1. F6MgMn2 [P42/mnm]: r2SCAN+U electron effective mass 0.55 electron masses
2. F4ScTl [C2/c]: DFT (r2SCAN) electron effective mass 1.10 electron masses
3. C7H9N3O [P21/c]: r2SCAN+rVV10 electron effective mass 2.50 electron masses
4. SrPtS3 [Pnma]: DFT (r2SCAN) electron effective mass 0.99 electron masses
5. AlF6In2Tl [P-1]: DFT (r2SCAN) electron effective mass 0.52 electron masses
6. La2Zr2O5Se2 [I4/mmm]: DFT (r2SCAN) electron effective mass 0.80 electron masses
7. F6LaY [P42/m]: DFT (r2SCAN) electron effective mass 32.00 electron masses
8. RbO3 [P21/c]: DFT (r2SCAN) electron effective mass 18.00 electron masses